Calculated properties

Crystal	Space group	Case	Method	Result
Ti3NbCo12	Cmmm	-0.75% biaxial strain in the (010) plane	DFT (PBEsol)	distance from Co to its farthest first-shell neighbor 2.538 angstrom; out-of-plane strain normal to (010) 0.493 %
FeCo<sub>2</sub>Pt	Cm, monoclinic	-1.5% uniaxial strain along [001]	DFT (PBE)	distance from Co to its farthest first-shell neighbor 2.750 angstrom; mean lateral strain ε<sub>lat</sub> 0.421 %
Fe<sub>7</sub>Co	P2/m, monoclinic	-3% uniaxial strain along [010]	DFT (PBEsol)	distance from Co to its farthest first-shell neighbor 2.437 angstrom; mean lateral strain ε<sub>lat</sub> 0.979 %
Co2Cu2Al	Imm2	-1% uniaxial strain along [100]	DFT (PBEsol)	distance from Co to its farthest first-shell neighbor 2.713 angstrom
RuCoNi2	Cc	+1.2% uniaxial strain along [100]	DFT (PBE)	distance from Co to its farthest first-shell neighbor 2.622 angstrom; mean lateral strain ε<sub>lat</sub> -0.322 %
CoPdTe<sub>4</sub>	P2/m, monoclinic	-2.4% biaxial strain in the (001) plane	DFT (LDA)	distance from Co to its farthest first-shell neighbor 2.502 angstrom; out-of-plane strain normal to (001) 1.865 %
CoNi<sub>3</sub>Si<sub>4</sub>	Pm, monoclinic	+3% uniaxial strain along [010]	DFT (PBE)	distance from Co to its farthest first-shell neighbor 2.360 angstrom; mean lateral strain ε<sub>lat</sub> -1.328 %
W<sub>2</sub>CoNi	Pmmm, orthorhombic	+2.25% biaxial strain in the (001) plane	DFT (PBE)	distance from Co to its farthest first-shell neighbor 2.730 angstrom; out-of-plane strain normal to (001) -1.199 %
CoNiGeSi	Pmc21	-3% uniaxial strain along [100]	DFT (PBEsol)	distance from Co to its farthest first-shell neighbor 2.374 angstrom; mean lateral strain ε<sub>lat</sub> 1.232 %
RuCo<sub>6</sub>Ni	Pm, monoclinic	-0.75% uniaxial strain along [001]	DFT (PBEsol)	distance from Co to its farthest first-shell neighbor 2.529 angstrom; mean lateral strain ε<sub>lat</sub> 0.160 %
Co3NiSi8	Pmmm	+1% uniaxial strain along [001]	DFT (PBE)	distance from Co to its farthest first-shell neighbor 2.339 angstrom; mean lateral strain ε<sub>lat</sub> -0.322 %
W<sub>2</sub>CoPtP<sub>2</sub>	Pmn2<sub>1</sub>, orthorhombic	-0.5% biaxial strain in the (001) plane	DFT (PBE)	distance from Co to its farthest first-shell neighbor 2.187 angstrom; out-of-plane strain normal to (001) 0.460 %
RhCo<sub>7</sub>	C2/m, monoclinic	-2% uniaxial strain along [001]	DFT (PBEsol)	distance from Co to its farthest first-shell neighbor 2.616 angstrom; mean lateral strain ε<sub>lat</sub> 0.616 %
Mn<sub>2</sub>CoNiP<sub>2</sub>	Pmn2<sub>1</sub>, orthorhombic	-	DFT (PBEsol)	distance from Co to its farthest first-shell neighbor 2.715 angstrom
Fe<sub>6</sub>Co<sub>5</sub>Ni	Cmmm, orthorhombic	-	DFT (r2SCAN)	distance from Co to its farthest first-shell neighbor 2.467 angstrom
Mn3Fe9Co4	Pmmm	-1.5% uniaxial strain along [001]	DFT (PBE)	distance from Co to its farthest first-shell neighbor 2.458 angstrom; mean lateral strain ε<sub>lat</sub> 0.549 %
Y<sub>3</sub>Hf<sub>3</sub>CoHg<sub>2</sub>	Amm2, orthorhombic	-1.6% uniaxial strain along [010]	DFT (PBEsol)	distance from Co to its farthest first-shell neighbor 2.956 angstrom; mean lateral strain ε<sub>lat</sub> 0.578 %
Fe<sub>5</sub>Co<sub>3</sub>Ni<sub>2</sub>	Cmmm, orthorhombic	-	DFT (PBEsol)	distance from Co to its farthest first-shell neighbor 2.550 angstrom
CoPd	Cmmm	-	DFT (PBEsol)	distance from Co to its farthest first-shell neighbor 2.663 angstrom
PdPtCo2O4	C2/m	+1.5% biaxial strain in the (100) plane	DFT (PBEsol)	distance from Co to its farthest first-shell neighbor 1.901 angstrom; out-of-plane strain normal to (100) -0.804 %
CoNi<sub>7</sub>Si<sub>3</sub>Ge	Pm, monoclinic	+1.2% uniaxial strain along [001]	DFT (PBEsol)	distance from Co to its farthest first-shell neighbor 2.674 angstrom; mean lateral strain ε<sub>lat</sub> -0.416 %
RuRhCo<sub>2</sub>Al<sub>4</sub>	Pmm2, orthorhombic	+1% uniaxial strain along [001]	DFT (PBEsol)	distance from Co to its farthest first-shell neighbor 2.927 angstrom; mean lateral strain ε<sub>lat</sub> -0.228 %
CoCuAl<sub>2</sub>	Cmme, orthorhombic	+3% biaxial strain in the (001) plane	DFT (PBE)	distance from Co to its farthest first-shell neighbor 3.124 angstrom
Co<sub>4</sub>HfZrSi<sub>4</sub>	C2/m, monoclinic	+1% uniaxial strain along [100]	DFT (PBEsol)	distance from Co to its farthest first-shell neighbor 2.227 angstrom; mean lateral strain ε<sub>lat</sub> -0.268 %